{"compound": "Co₂ZnSi(110)", "space_group": "No. 123", "system": "slab thickness = 7.6 Å", "method": "HSE06", "remark": "doubtful: it includes the strain energy of another functional's geometry", "surface energy [J/m2]": 2.0}
{"compound": "Rb₈SiGeO₈", "space_group": "No. 1", "method": "PBEsol", "volume [Å³/atom]": 20}